| Crystal | Space group | System | Theory | Remark | Result |
|---|---|---|---|---|---|
| reaction Ru(chd)(CO)3* → Ru(chd)(CO)2* + CO* on Al-terminated RuAl(100) precovered with 1.9 CH3CH(CH2)CH3 per nm² | - | 1.61 nm² cell, chd: 1,3-cyclohexadiene | harmonic transition-state theory on optB88-vdW//rev-vdW-DF2 | the same calculation in rev-vdW-DF2 missed its lab check on clean surfaces' barriers; DFT didn't follow the whole path; may be too fast, as any rise to the separated fragments isn't counted | log10 of the forward rate constant in s⁻¹ (200 °C) 8.2; log10 of the forward rate constant in s⁻¹ (300 °C) 8.9; log10 of the forward rate constant in s⁻¹ (400 °C) 9.4 |
| bare Pt(111) substrate | - | ordered monolayer of the phosphonic acid C4H11O3P (R-PO(OH)2 → RPO3H* + ½ H2, R = butyl), grafting density 3.75 molecules/nm², 1 per simulation cell | rev-vdW-DF2 | not checked against measurements | reaction energy per molecule (from the uncoated surface and the gas, negative if favourable) -1.11 eV; reaction energy per area (from the uncoated surface and the gas, negative if favourable) -4.1 eV/nm²; work function of the uncoated surface 5.99 eV |
| Mo at the Σ3 (112)[1-10] twin (coherent, symmetric tilt) in bcc W | - | solute coverage of 1.36 nm⁻² | DFT-PBEsol | the same calculation in r2SCAN missed its lab check | segregation energy from its most stable site in bulk W (negative if bound) (most stable site) -0.04 eV |
| adsorbate-free Rh(111) | - | C atom (bonded to H, 2 C and Ru; C-C 1.41 to 1.43 Å, C-Ru 2.27 Å; one of 5 alike) of intact adsorbed RuCp2, adsorbate coverage of 1.01 per nm² | r²SCAN+rVV10 | partly dissociated, with a bond stretched by over 18%; at best metastable, as a reacted form is lower | bond length C-H 1.08 Å; height above the adsorbate-free surface's top heavy atom 3.3 Å |
| clean Ge(111)-2x2, adatom model | - | reaction AlCl3(g) → AlCl2* + Cl* (dissociative adsorption; AlCl2 goes to the Ge rest atom and Cl to the Ge adatom) at an adatom and the nearest rest atom (bare Ge and bare Ge), 1.66 nm² surface cell | rev-vdW-DF2//r²SCAN+rVV10 | not checked against measurements | adsorption energy before reaction (negative if bound) -1.43 eV; reaction energy (from the separated reactants to the product) -0.55 eV |
| Mg1 O1 | #225 | Mg-site Ga adjacent to interstitial H, -2 charge state, C_3v configuration | DFT-r2SCAN | - | bond length H-Ga (at the defect, 78-site cell, one k-point) 1.693 Å; net spin moment 0 μB |
| GaAs | F-43m | Se on As's site at the Ga core of the 30° Shockley partial, Burgers vector 1/6⟨112⟩, line along ⟨110⟩, glide plane (111), core structure: glide set, with its core atoms paired along the line, one defect per 16.0 Å of line | DFT-r2SCAN | this method missed its lab check in Si; includes the potential of a charged line, which depends on the cell | binding energy to the dislocation (positive if they attract, charge +1) 0.35 eV |
| gaseous ZrCl2(OiPr) | - | name: dichloro(isopropoxo)zirconium | CCSD(T)//ωB97X-D3(BJ) | not checked against measurements | vertical ionization energy 7.25 eV; adiabatic ionization energy 7.01 eV; vertical electron affinity 0.94 eV; adiabatic electron affinity 1.02 eV; anion vertical detachment energy 1.08 eV |
| gaseous GeHCl2 | - | name: dichlorogermyl radical | binary-encounter-Bethe (BEB) theory on G0W0 levels//ωB97X-D3(BJ) | not checked against measurements | total electron-impact ionization cross section at 10 eV 0.0511 Å²; total electron-impact ionization cross section at 12 eV 0.268 Å²; total electron-impact ionization cross section at 15 eV 1.77 Å²; total electron-impact ionization cross section at 20 eV 4.53 Å²; total electron-impact ionization cross section at 30 eV 8.05 Å²; total electron-impact ionization cross section at 50 eV 10.5 Å² |
| vacuum-separated Hf<sub>0.5</sub>Zr<sub>0.5</sub>O<sub>2</sub> (111) slab containing 8 cation planes and constructed from the nonpolar orthorhombic structure (space group Pbcn) | - | clean slab, Hf and Zr on alternating planes, indexed to a 4.9 × 5.7 × 5.2 Å bulk cell | one-shot HSE06 on r²SCAN+rVV10 orbitals and geometries | not checked against measurements; it may have no barrier to the lower form; only metastable; the k-mesh can miss a band edge | ionisation energy (face with the higher vacuum level) 7.78 eV; ionisation energy (face with the lower vacuum level) 7.53 eV; electron affinity (face with the higher vacuum level) 2.42 eV; electron affinity (face with the lower vacuum level) 2.17 eV; computed band gap (counting any surface states) 5.36 eV |
| vapor-phase conversion of SiBr<sub>4</sub> and AlI<sub>3</sub> into SiBr<sub>3</sub>I and AlBrI<sub>2</sub> by exchange of ligands | - | - | ωB97X-D3(BJ) | - | reaction entropy at 298 K and 1 bar 21.1 J/(mol K); zero-point contribution to the reaction enthalpy -0.2 kJ/mol |
| Q³ α-cristobalite SiO<sub>2</sub>(101) surface (4.9 SiOH nm⁻²) | - | band of the torsion of OH bonded to Zr (one mode per cell) at the reacting site after the step Zr-O-H* + Hf(NMe2)4 → Zr-O-Hf(NMe2)3* + HNMe2 (earlier: ZrCl4 binds at O-H and loses Cl as HCl, then H2O replaces the grafted group's Cl with OH, releasing HCl (three times)), cell area 1.6 nm² | rev-vdW-DF2 | not checked against measurements; the product may have lower forms; less sure, as it couples to atoms that were held | infrared intensity (per cell, field normal to the surface) 61 km/mol |
| reaction [MoO<sub>2</sub>(C<sub>6</sub>H<sub>5</sub>O<sub>2</sub>)<sub>2</sub>] + H<sub>2</sub>O ⇌ [MoO<sub>2</sub>(C<sub>6</sub>H<sub>4</sub>O<sub>2</sub>)(C<sub>6</sub>H<sub>5</sub>O<sub>2</sub>)(H<sub>2</sub>O)]⁻ + H⁺ in aqueous solution | - | ligand, in any protonation state: catecholate | LC-ωPBE-D3(BJ)/SMD//B3LYP-D4 with no outer waters and a literature proton hydration energy | the same calculation in ωB97M-V/SMD missed its lab check; the method's mean absolute error on like measurements is 4.1 log units | pKa at 25 °C 1.9 |
| monoclinic ZrO<sub>2</sub> | #14 | O-site C, O site with Zr coordination number 3 and average bond distance 2.09 Å, supercell moment 1 μB for charge +1, 0 μB for charge 0, metastable atomic arrangement for charge 0 | DD-r²SCAN | one charge is never the lowest (negative U); the host also self-traps holes; such values missed their lab check | vertical emission energy if radiative (hole capture at charge 0) 2.84 eV; vertical photoionization energy (hole release from charge +1) 4.98 eV |
| amorphous gallium zinc oxide with an atomic Ga:Zn ratio of 1:1 | - | O atom (bonded to 1 Ga and 2 Zn at 1.80 to 1.94 Å), defect-free, melt-quenched sample 6 | DFT-r2SCAN | such values missed their lab check; a learned potential made the glass; the sign means little, as η is near 1 | quadrupole coupling C_Q of ¹⁷O 3.93 MHz; field-gradient asymmetry η 0.93 |
| reaction Al(CH3CH(CH2)CH3)2* + Ti(N(CH3)2)2Cl2* → Al(CH3CH(CH2)CH3)2Cl* + Ti(N(CH3)2)2Cl* on Al-terminated Al3Ti(110) | - | - | optB88-vdW//rev-vdW-DF2 | this method puts whole depositions too far uphill | reaction energy (each species adsorbed separately) 0.08 eV |
| amorphous In-Zn oxide (In:Zn = 1:5) | - | Zn atom (bonded to 4 O; 2.79 Å from the defect) at an O vacancy holding two H (charge +2; as one H on metal and a hydroxyl; the missing O was bonded to 4 Zn; nearest metals Zn at 1.7 Å, Zn at 2.0 Å, Zn at 2.2 Å, Zn at 2.6 Å and In at 3.1 Å) | HSE06 on r²SCAN geometries | such values missed their lab check; a learned potential made the glass; includes a lasting rearrangement of the glass | quadrupole coupling C_Q of ⁶⁷Zn 18.3 MHz |
| clean alpha-Al<sub>2</sub>O<sub>3</sub> (1-102) | - | etch step Cl2(g) → Cl (on 1 Al) + Cl (on 1 O) (Cl2 breaking its Cl-Cl bond), 1.22 nm² surface cell | rev-vdW-DF2//r²SCAN+rVV10 | not checked against measurements | adsorption energy before reaction (negative if bound) -0.77 eV; reaction energy (from the separated reactants to the product) -0.47 eV |
| clean m-HfO<sub>2</sub>(-111) | - | recoil ejection of O from the surface, single trajectory, O bonded to 4 Hf atoms of the slab and 1.94 Å lower than the highest atom, given 13.7 eV of kinetic energy along the outward normal, 1.31 nm² supercell, T = 0 K | r²SCAN molecular dynamics | - | force pulling the O back (at 41.61 fs) 1.47 eV/Å; force pulling the O back (at 51.84 fs) 0.97 eV/Å; force pulling the O back (at 63.24 fs) 0.57 eV/Å; force pulling the O back (at 75.54 fs) 0.28 eV/Å |
| amorphous indium gallium oxide with an atomic In:Ga ratio of 3:1 | - | In atom (bonded to 5 O; 3.80 Å from the defect) at an O vacancy holding two H (charge 0; as two H on metals; the missing O was bonded to 4 In; nearest metals In at 2.2 Å, In at 2.2 Å, In at 2.2 Å, In at 2.4 Å and In at 3.7 Å) | HSE06 on r²SCAN geometries | such values missed their lab check, which had only other elements; a learned potential made the glass | quadrupole coupling C_Q of ¹¹⁵In 292 MHz |
| bare zinc-blende ZnS(110) | - | C atom (bonded to 3 H and Si; one of 3 alike) of intact adsorbed SiMe3Cl, adsorbate coverage of 0.82 per nm² | PBEsol ΔSCF on r²SCAN+rVV10 geometries | its lab check passed, but had no case like this | core-level C 1s binding energy (from the vacuum level of the adsorbate-free surface, calibrated to one measured line) 290.10 eV |
| amorphous In-Ga-Zn oxide (In:Ga:Zn = 2:3:1) | - | O atom (bonded to 3 In and 1 Ga at 1.91 to 2.39 Å), defect-free, quenched sample 5 | DFT-r2SCAN | such values missed their lab check; a learned potential made the glass; the sign means little, as η is near 1 | quadrupole coupling C_Q of ¹⁷O 3.97 MHz; field-gradient asymmetry η 0.99 |
| LaF3(0001) | - | ligand transfer F* + BBr3 → Br* + BFBr2, which hands Br to a top La atom (originally bonded to 9 F), 1.33 nm² cell | ωB97M-V//r²SCAN+rVV10 | not checked against measurements | energy of the most strongly bound state found (relative to the separated reactants) -2.49 eV; reaction energy (from the most strongly bound state found to the separated products) 1.49 eV |
| oxidative addition RhH(CO)<sub>3</sub>(g) + CH<sub>3</sub>CH<sub>2</sub>I(g) → RhH(C<sub>2</sub>H<sub>5</sub>)I(CO)<sub>3</sub>(g) | - | - | ωB97X-D3(BJ) | - | Hirshfeld charge on the Rh in the product 0.27 e |